DFT results

crystal & space group & system & theory & result \\
\hline
Sc$_6$ZnGeN$_8$ & P-42m & - & PET-OMAD-S (machine-learned potential) & min. optical phonon freq. at Γ (imag. as negative) 112.5 cm-1; κ$_l$,avg (300 K) 17.68 W/(m K); phonon thermal conductivity perpendicular to the c-axis at 300 K 18.95 W/(m K); lattice thermal conductivity parallel to c (300 K) 15.14 W/(m K); directionally averaged lattice thermal conductivity at 300 K without isotope scattering 18.02 W/(m K) \\
InPbI$_2$Br & Cm & at the lattice parameters of InSnI$_2$Br & DFT-PBEsol & min. optical phonon freq. at Γ (imag. as negative) 12.95 cm-1; ⟨ε$_∞$⟩ 7.368; polarization-averaged long-wavelength refractive index 2.715 \\
Cd3Zn3SeTe5 & P3m1 & at 1.5 GPa & PET-MAD-S 1.6 (machine-learned potential) & min. optical phonon freq. at Γ (imag. as negative) 19.59 cm-1 \\
HfCoNiSi$_3$ & R3m & (0001) plane strained biaxially by +1% & DFT-PBEsol & min. optical phonon freq. at Γ (imag. as negative) 106.4 cm-1 \\
gahnite (zinc aluminate) & - & ε_[110] = -0.75%, uniaxial & PET-OMAD-S (machine-learned potential) & min. optical phonon freq. at Γ (imag. as negative) 182.5 cm-1 \\
LiLu$_2$NbO$_6$ & R3 & - & DFT-PBEsol & min. optical phonon freq. at Γ (imag. as negative) 109.7 cm-1; ⟨ε$_∞$⟩ 4.397; polarization-averaged long-wavelength refractive index 2.097; birefringence n$_∥$ − n$_⊥$ relative to the optic axis -0.066 \\
La2NbAsO8 & I-4m2 & +1% biaxial strain in the (100) plane & DFT-r2SCAN & min. optical phonon freq. at Γ (imag. as negative) 91.52 cm-1; ⟨ε$_∞$⟩ 3.557; polarization-averaged long-wavelength refractive index 1.886 \\
Ti$_2$ZrNi$_4$Sb$_4$ & I-42m & shear strain of +4.5% between the [100] and [001] directions & DFT-r2SCAN & min. optical phonon freq. at Γ (imag. as negative) 103.2 cm-1 \\
Ca$_2$Cu & I4/mmm & - & SevenNet-0 (machine-learned potential) & min. optical phonon freq. at Γ (imag. as negative) 104.9 cm-1 \\
TiMo$_2$TaSi$_4$ & Pmm2 & ε_[010] = -1.5%, uniaxial & PET-OMAD-S (machine-learned potential) & min. optical phonon freq. at Γ (imag. as negative) 69.55 cm-1 \\
TiIn & P4/mmm & on the lattice of MnIn & DFT-PBEsol & min. optical phonon freq. at Γ (imag. as negative) 225.7 cm-1 \\
TiAuAl & F-43m & - & DFT-PBEsol & min. optical phonon freq. at Γ (imag. as negative) 228.5 cm-1; birefringence n$_∥$ − n$_⊥$ relative to the optic axis 0.000 \\
rhombohedral molybdenum diboride & - & at 10 gigapascals & DFT-r2SCAN & min. optical phonon freq. at Γ (imag. as negative) 201.1 cm-1 \\
cubic Pt$_3$Al & - & - & DFT-r2SCAN & min. optical phonon freq. at Γ (imag. as negative) 99.47 cm-1 \\
SrCaPt$_3$Zn & R3m & ε_[1-100] = +0.75%, uniaxial & DFT-PBEsol & min. optical phonon freq. at Γ (imag. as negative) 75.69 cm-1 \\
Ta4N3 & I4/mmm & +2.4% uniaxial strain along [001] & DFT-PBEsol & min. optical phonon freq. at Γ (imag. as negative) -54.63 cm-1 \\